{"formula": "C21H12OSe2", "sg": "P2/c", "xc": "HSE06+D3(BJ)", "formation energy from the elements [eV per atom]": 0.1}
{"formula": "triclinic H3S2", "sg": "P1", "xc": "r2SCAN+D3(BJ)", "formation energy from the elements [eV per atom]": -0.2}
{"formula": "Cu2AlBO4", "sg": "I-4", "xc": "r2SCAN", "formation energy from the elements [eV per atom]": -1.9}
{"formula": "orthorhombic Ni6MnFe5", "sg": "Immm", "xc": "SevenNet-l3i5 (machine-learned potential)", "formation energy from the elements [eV per atom]": -0.1}
{"formula": "cubic SnS", "sg": "Pm-3m", "xc": "WC", "formation energy from the elements [eV per atom]": -0.2, "observed": "SnS (Pnma): formation enthalpy = -100 kJ/mol (298 K)"}
{"formula": "tetragonal Sn5AgCo4", "sg": "P4/mmm", "xc": "LDA", "remark": "doubtful: it includes the strain energy of another functional's geometry", "formation energy from the elements [eV per atom]": 0.2}
{"formula": "Li2TlGaSe4", "sg": "I-42m", "xc": "r2SCAN", "formation energy from the elements [eV per atom]": -0.9}
{"formula": "SnSi3Se8", "sg": "C2", "xc": "PBEsol+D3(BJ)", "remark": "doubtful: it includes the strain energy of another functional's geometry", "formation energy from the elements [eV per atom]": -0.3}
{"formula": "SrAl2As2", "sg": "R-3m", "xc": "WC", "formation energy from the elements [eV per atom]": -0.7}
{"formula": "trigonal Mg2V3HfC2", "sg": "P3m1", "xc": "r2SCAN", "formation energy from the elements [eV per atom]": -0.3}
{"formula": "trigonal PoAsBr", "sg": "P3m1", "xc": "r2SCAN+D3(BJ)", "formation energy from the elements [eV per atom]": -0.3}
{"formula": "Cr3Fe3Ge2", "sg": "R32", "xc": "r2SCAN", "remark": "doubtful: it includes the strain energy of another functional's geometry", "formation energy from the elements [eV per atom]": 0.3}
{"formula": "CoAuCuIn3", "sg": "P-3m1", "xc": "MACE-MPA-0 (machine-learned potential)", "formation energy from the elements [eV per atom]": 0.0}
{"formula": "Re2Ti2S3Te5", "sg": "P3m1", "xc": "HSE06", "remark": "doubtful: it includes the strain energy of another functional's geometry", "formation energy from the elements [eV per atom]": -0.4}
{"formula": "HfLi4Zn", "sg": "F-43m", "xc": "PET-OMat-S (machine-learned potential)", "formation energy from the elements [eV per atom]": 0.2}
{"formula": "monoclinic ScNa2SbSe4", "sg": "P2/m", "xc": "PET-OMat-S (machine-learned potential)", "formation energy from the elements [eV per atom]": -1.1}
{"formula": "monoclinic AlZn2", "sg": "C2/c", "xc": "PET-OMAD-S (machine-learned potential)", "formation energy from the elements [eV per atom]": 0.0}
{"formula": "orthorhombic Ni3Ti3GeSi2", "sg": "Imm2", "xc": "r2SCAN", "formation energy from the elements [eV per atom]": -0.8}
{"formula": "monoclinic Nb5TaC3Se6", "sg": "Cm", "xc": "PET-OMat-S (machine-learned potential)", "remark": "doubtful: it includes the strain energy of another functional's geometry", "formation energy from the elements [eV per atom]": -0.8}
{"formula": "triclinic Hg2CdZn3S6", "sg": "P1", "xc": "HSE06", "formation energy from the elements [eV per atom]": -0.7}
{"formula": "rhombohedral RhBO3", "sg": "R-3c", "xc": "PBEsol", "formation energy from the elements [eV per atom]": -1.6}
{"formula": "trigonal ordered PtSe1.2Te0.8", "sg": "P-3m1", "xc": "rVV10", "formation energy from the elements [eV per atom]": -0.3}
{"formula": "rhombohedral ZrPbLa2O6", "sg": "R3", "xc": "PBEsol", "formation energy from the elements [eV per atom]": -3.0}
{"formula": "tetragonal AlCuCoRu", "sg": "P4mm", "xc": "PBEsol", "formation energy from the elements [eV per atom]": -0.1}